HfTiS2Se2 (Pm) by rVV10 -> ΔH_f -1.35 eV per atom
Cs4K4Te3Se (I4mm) by DFT (PBEsol) -> ΔH_f -1.03 eV per atom
monoclinic wolframite-type copper tungstate (P2/c, #13) by r2SCAN meta-GGA (remark: not the ground state) -> ΔH_f -1.78 eV per atom; vs experimental value: CuWO4 (P-1): formation enthalpy = -1105 kJ/mol, or -1.9088 eV/atom (298 K)
Zr4S7Se (Cm, #8) by PET-OMat-S+D3(BJ) (machine-learned potential) -> ΔH_f -1.63 eV per atom
Mg-Pt-Ag compound Mg4Pt2Ag (R-3m, #166) by HSE06 hybrid DFT (remark: doubtful: it includes the strain energy of another functional's geometry) -> ΔH_f -0.67 eV per atom
Pd2As3N (P21, #4) by HSE06 hybrid DFT (remark: doubtful: it includes the strain energy of another functional's geometry) -> ΔH_f 0.05 eV per atom
AlGaGeO5 (Cmc21) by MACE-MPA-0+D3(BJ) (machine-learned potential) -> ΔH_f -2.33 eV per atom
Sc-Pt-Ga-Al compound Sc3PtGa2Al3 (P-62m, #189) by r2SCAN meta-GGA -> ΔH_f -0.94 eV per atom
tantalum iron telluride TaFeTe2 (P3m1, #156) by optB86b-vdW (remark: doubtful: it includes the strain energy of another functional's geometry) -> ΔH_f -0.23 eV per atom
tin lead oxide SnPb5O8 (P-1, #2) by rev-vdW-DF2 -> ΔH_f -1.30 eV per atom
barium strontium iron oxide BaSr2FeO5 (Immm, #71) by r2SCAN meta-GGA -> ΔH_f -2.55 eV per atom
strontium ruthenium silicide SrRuSi3 (I4mm, #107) by r2SCAN+SOC (remark: doubtful: it includes the strain energy of another functional's geometry) -> ΔH_f -0.45 eV per atom
Ca-Pd-Au compound Ca2PdAu (P21/m, #11) by r2SCAN meta-GGA -> ΔH_f -0.79 eV per atom
Rh2Cu5 (C2/c) by WC (remark: doubtful: it includes the strain energy of another functional's geometry) -> ΔH_f 0.07 eV per atom
scandium nickel arsenide Sc2NiAs (Amm2, #38) by BEEF-vdW (remark: doubtful: it includes the strain energy of another functional's geometry) -> ΔH_f -0.88 eV per atom
nickel aluminum phosphide NiAlP (F-43m, #216) by DFT-LDA (remark: doubtful: it includes the strain energy of another functional's geometry) -> ΔH_f -0.61 eV per atom
strontium ruthenium nickel silicide SrRuNiSi2 (I-4m2, #119) by MACE-MPA-0 (machine-learned potential) -> ΔH_f -0.61 eV per atom
scandium zirconium nitride Sc4ZrN4 (I4/m, #87) by PET-MAD-S 1.6 (machine-learned potential) -> ΔH_f -1.96 eV per atom
InCdSbS (R3m, #160) by PBEsol+D3(BJ) (remark: doubtful: it includes the strain energy of another functional's geometry) -> ΔH_f -0.26 eV per atom
Ru-Ta-Mo-Ni compound Ru6Ta5MoNi4 (Fmm2, #42) by N12 (remark: doubtful: it includes the strain energy of another functional's geometry) -> ΔH_f -0.03 eV per atom
Mo-Ni-Au compound MoNiAu2 (P4mm, #99) by HSE06 hybrid DFT (remark: doubtful: it includes the strain energy of another functional's geometry) -> ΔH_f 0.18 eV per atom
Ge2Si7C (Imm2) by GAM -> ΔH_f 0.25 eV per atom
SrCdAsI (R-3m), sheet, 1 layer by rVV10 -> ΔH_f -1.11 eV per atom
MgBa2S2I2 (I4/mmm, #139) by r2SCAN meta-GGA -> ΔH_f -2.15 eV per atom
iridium rhodium phosphide IrRh3P8 (P1, #1) by SevenNet-l3i5 (machine-learned potential) -> ΔH_f -0.69 eV per atom
Ag-Cu-Ni compound Ag4Cu3Ni2 (C2/m, #12) by PET-OMat-S (machine-learned potential) -> ΔH_f 0.10 eV per atom
Y-Ir-In compound Y4IrIn (F-43m, #216) by HSE06 hybrid DFT -> ΔH_f -0.69 eV per atom
strontium calcium magnesium oxide SrCaMg4O6 (C2, #5) by vdW-DF-cx (remark: doubtful: it includes the strain energy of another functional's geometry) -> ΔH_f -2.89 eV per atom
BiSbSe4 (P-1, #2) by MS-PBEl (remark: doubtful: it includes the strain energy of another functional's geometry) -> ΔH_f -0.18 eV per atom
Li2ThBr6 (P-31m), sheet, 1 layer by r2SCAN+D3(BJ) -> ΔH_f -2.01 eV per atom
Ba4Ca5Se3Te6 (C2) by r2SCAN meta-GGA -> ΔH_f -2.06 eV per atom
Sc-Ti-Pd compound ScTiPd2 (P4/mmm, #123) by r2SCAN meta-GGA -> ΔH_f -0.69 eV per atom